First-principles data

Q: What does r2SCAN + T-matrix and Boltzmann transport give for Be on C's site in 4H-SiC (P63mc) (4H polytype, quasi-cubic (k) C site, charge +4, Be relaxed off the site, like an interstitial beside a vacancy, no free-carrier scattering, 1e20 defects/cm³) (remark: this method missed its lab check on dopants that give free carriers; the defect's scattering is probably a little low)?
A: The ⟨τ_ph-def⁻¹⟩ at 2 THz is 0.28 ns⁻¹, the ⟨τ_ph-def⁻¹⟩ at 3 THz is 2.0 ns⁻¹, the ⟨τ_ph-def⁻¹⟩ at 4 THz is 19 ns⁻¹, the ⟨τ_ph-def⁻¹⟩ at 6 THz is 190 ns⁻¹, the ⟨τ_ph-def⁻¹⟩ at 8 THz is 130 ns⁻¹ and the ⟨τ_ph-def⁻¹⟩ at 12 THz is 160 ns⁻¹.